DFT results

1. interstitial O in a-InGaZnO4 at a reduced density of 5.24 g/cm³, mean across sites: HSE06 (relaxed in HSE06) + transition-state theory with r2SCAN prefactors (remark: a learned potential made the glass; not checked against measurements; it may sooner change its charge at most sites; a lower hop is often missed) log10 of the lowest-barrier hop's rate per second (charge 0, the O-O bond passes to another pair of O, at 100 °C) -6.3, log10 of the lowest-barrier hop's rate per second (charge 0, the O-O bond passes to another pair of O, at 250 °C) -0.8, log10 of the lowest-barrier hop's rate per second (charge 0, the O-O bond passes to another pair of O, at 400 °C) 2.3
2. fluorinated anatase TiO2(101) surface bearing 10.3 F per nm², reaction Ti* + 4 F* + 3 HI(g) → Ti vacancy + TiFI3(g) + 3 HF(g) at a top Ti atom (originally bonded to 4 O and 2 F), simulation cell with a 1.16 nm² cross-section parallel to the surface: HSE06-D3(BJ)//r2SCAN+rVV10 (remark: r2SCAN+rVV10 missed its lab check on which materials etch) overall reaction energy per atom removed 4.28 eV